Compound	System	Theory	Remark	¹⁷O quadrupole coupling C_Q (eQV_zz/h) [MHz]
amorphous InGaZnO4 cooled from the melt at 3 K/ps	O atom (bonded to 1 In, 1 Ga and 1 Zn; to 2 In, 1 Ga and 1 Zn without the defect; 2.87 Å from the defect) at an O vacancy holding two H (charge +2; as one H on metal and a hydroxyl; the missing O was bonded to 1 In, 1 Ga and 1 Zn; nearest metals In at 2.0 Å, Ga at 2.0 Å, Zn at 2.5 Å, Zn at 2.9 Å and Ga at 2.9 Å)	LAK on r2SCAN geometries	such values missed their lab check; a learned potential made the glass; the sign means little, as η is near 1	2.80